Computed values

| compound | symmetry | system | functional | result |
|---|---|---|---|---|
| C8H14O4 | #14 | - | HSE06 | computed Eg^dir 6.98 eV; computed band gap with SOC 6.98 eV |
| half-Heusler ScPtBi | - | - | r2SCAN | stiffness coefficient c11 166 GPa; stiffness coefficient c12 81.5 GPa; stiffness coefficient c44 52.2 GPa |
| C20H22Ag2F12O4S4 | #2 | - | r2SCAN+rVV10 | occupation n_4d per Ag atom 9.9; silver 4d band centre (filled states only, valence band top at zero) -2.21 eV; occupation n_1s per H atom 0.7; hydrogen 1s band centre (filled states only, valence band top at zero) -5.60 eV; occupation n_2p per C atom 2.5; carbon 2p band centre (filled states only, valence band top at zero) -5.80 eV |
| YNiIr2Al4 | R-3m | 193Ir Mössbauer spectrum | r2SCAN | isomer shift (IS) at the Ir site relative to Ir metal 0.74 mm/s |
| Sr6YGa(BO3)6 | #148 | - | r2SCAN | main component Vzz of the EFG tensor at Sr -5.39 ×10²¹ V/m²; strontium electric field gradient (EFG) asymmetry parameter 0.68; size of the Sr NMR quadrupolar coupling CQ 39.7 MHz; highest ν_NQR(Sr) 6.37 MHz; main component Vzz of the EFG tensor at Y -4.04 ×10²¹ V/m²; yttrium electric field gradient (EFG) asymmetry parameter 0.00 |
| Ca5Ni2Sb | #140 | - | r2SCAN | λ at the reflectance dip 460 nm; reflectivity at the bottom of the spectral dip 37 % |
| Ca2TeI2 | #164 | - | r2SCAN+rVV10 | conduction-band effective mass 0.55 m_0 |
| K4IBr2Cl | #74 | - | HSE06 | computed Eg^dir 5.19 eV; computed band gap with SOC 4.96 eV; computed minimum direct band gap with spin-orbit coupling 4.96 eV |